According to r2SCAN+rVV10, dichlorodimethylsilane adsorbed on methyl-functionalized amorphous SiO₂ (model of SiOCH) with 2.8 Si-CH₃/nm² and 1.4 OH/nm² (1.45 nm² cell) (remark: not checked against measurements; one patch of a glass that a learned potential made; the slab may have a lower form) has an adsorption energy of the intact molecule, negative when bound of -0.59 eV.
According to r2SCAN ΔSCF on r2SCAN+rVV10 geometries, a C atom (in C3H7Cl2Si; bonded to 3 H and C) of reacted Si(nPr)Cl3 (split into C3H7Cl2Si (on O and Zr) and Cl (on Zr)) on hydroxylated monoclinic ZrO2(-111), with 4.5 bridging OH per nm² (coverage 0.75 per nm²) (remark: not checked against measurements; other products may be lower) has a core-level C 1s binding-energy shift (relative to C bonded to 3 H and C in gaseous Si(nPr)Cl3) of -1.60 eV, an initial-state part of the C 1s shift (relative to C bonded to 3 H and C in gaseous Si(nPr)Cl3) of -0.78 eV and a final-state (screening) part of the C 1s shift (relative to C bonded to 3 H and C in gaseous Si(nPr)Cl3) of -0.82 eV.
At the r2SCAN + T-matrix and Boltzmann transport level, Ge_In in c-indium oxide (S6-symmetric In site, charge +1, no free-carrier scattering, 1e20 defects/cm³) (remark: this method missed its lab check on dopants that give free carriers; the defect's scattering is probably a little low) shows a lattice contribution to thermal conductivity at 300 K including boundary scattering with L_b = 20 nm of 3.64 W/m-K, a lattice contribution to thermal conductivity at 300 K including boundary scattering with L_b = 100 nm of 6.08 W/m-K and a lattice contribution to thermal conductivity at 300 K including boundary scattering with L_b = 1000 nm of 10.3 W/m-K.
According to transition-state theory on rev-vdW-DF2//r2SCAN+rVV10, H2 adsorbed on a full inhibitor layer of aniline (bound by aniline + OH* → C6H6N* + H2O; 2.7 per nm²) on amorphous TiO2 with 4.1 OH per nm² (1.46 nm² cell, gas at 10 Pa) (remark: r2SCAN+rVV10 missed its lab check on layers' densities and losses; one patch of a glass that a learned potential made) has a log₁₀ of the equilibrium fractional surface coverage of the undissociated molecule at 250 °C, reactions excluded of -7.5.
According to LAK ΔSCF on r2SCAN geometries, an N atom (bonded to 5 Ti at 2.04 to 2.17 Å; 4.0 Å from the defect's centre; in the electrode's outer plane) at La on Al's site (3.6 Å into the amorphous Al2O3 from the electrode's outer plane) in a stack of amorphous Al2O3 between TiN(001) electrodes with 5.2 more O per nm² (remark: atoms' shifts narrowly missed their lab check; one small model of the interface; the stack has a lower, rebuilt form; includes a wider rearrangement of the stack; atoms move off their sites) has a N 1s core-level shift relative to the same atom in the defect-free structure of -0.12 eV.
According to r2SCAN with spin–orbit coupling + Boltzmann transport with a constant mean free path, antiperovskite Y3TlC (Pm-3m) (r2SCAN structure) (remark: the same calculation in r2SCAN missed its lab check; its Fermi surface is small, so slight doping could change this greatly) has a Hall carrier density at 295 K from the absolute value of the average Hall coefficient of 0.0358 ×10²² cm⁻³ and a Hall mobility per nanometre of carrier mean free path (T = 295 K) of 3.15 cm2/V·s.
At the rev-vdW-DF2//r2SCAN+rVV10 level, the removal of one surface atom as MoCl5(g) on MoS₂ monolayer with Cl on 11.5 S sites per nm² (1.40 nm² cell) (remark: not checked against measurements; an upper bound) shows an energy cost of removal at the easiest site found, with any ligands abstracted from the surface of 9.10 eV.
According to r2SCAN+rVV10, a surface Ir atom (bonded to 9 Ir, and to S of the adsorbate; 1.1 Å below the adsorbate-free surface's top heavy atom) beside intact adsorbed MeSH on Ir(111)-(2×2) with 0.25 ML of O in fcc sites (coverage 0.98 per nm²) has a smallest bond length d(Ir–Ir) of 2.72 angstrom, a longest Ir–Ir bond length of 2.78 angstrom and a bond length between surface Ir and adsorbate S of 2.32 angstrom.